| compound | space group | case | theory | remark | result |
|---|---|---|---|---|---|
| amorphous ternary oxide containing indium and zinc in a mole ratio of 1 to 5 | - | Zn atom (bonded to 4 O; 3.04 Å from the defect) at interstitial H (charge -1; as H on metal; nearest metals In at 1.8 Å, Zn at 1.8 Å, Zn at 2.8 Å, Zn at 2.9 Å and Zn at 3.0 Å) | HSE06 on r2SCAN geometries | such values missed their lab check; a learned potential made the glass; usually not the lowest form at this charge | zinc-67 quadrupolar coupling C_Q -27.1 MHz |
| F at the Σ7 (321)[-111] symmetric tilt grain boundary in fcc Ir | - | substituting for Ir, 3.62 solute atoms per nm² | r2SCAN + Landauer transport | this method missed its lab check on pure metals' clean boundaries; the solute changed the boundary's structure; may not be converged | change in specific resistance relative to the clean grain boundary 0.119 fΩ m²; resistance-area product 0.874 fΩ m²; ⟨R⟩, average electron reflection probability 63.7 %; Landauer conductance per unit area 0.7283 ×10¹⁵ S/m² |
| NbAs | I41md | freestanding 0.68-nm-thick (112)-oriented thin film, 6 atomic layers, unlike faces with the top one Nb-terminated, with 3.2 Cl atoms/nm² adsorbed in an ordered layer on the top face, 300 K, current along [11-1] | PBEsol on rescaled r2SCAN geometries | not checked against measurements; functionals differ widely on its moments | ballistic conductance per unit width 2.89 G₀/nm; ballistic conductance per unit area 0.332 ×10¹⁵ S/m²; (G_bal/A)/(G_bal/A)_bulk 10.2; σ/σ_bulk in the constant relaxation time approximation with τ = τ_bulk 5.29; majority-spin fraction of the ballistic conductance 54 %; ballistic conductance ratio G/G_clean (same crystallographic direction) 0.791 |
| amorphous ternary oxide containing indium and gallium in a mole ratio of 1 to 1 | - | In atom (with a share of the trapped electrons; neighbours O at 2.09, 2.11 and 2.14 Å; nearest metal In at 2.76 Å; 1.99 Å from the defect) at an O vacancy with one H 3.4 Å away (charge -1; as H on metal; the missing O was bonded to 3 In and 1 Ga; the metals nearest to the vacant site are In at 1.5 Å, In at 2.0 Å, Ga at 2.2 Å, In at 3.3 Å and Ga at 3.6 Å) | LAK on r2SCAN geometries | such values missed their lab check, which had only other elements; a learned potential made the glass; metals trap two of the electrons, and in HSE06 such forms are almost never as stable as charge +1; the sign means little, as η is near 1 | C_Q (e²qQ/h) of ¹¹⁵In -137 MHz; quadrupolar asymmetry parameter ηQ 0.93 |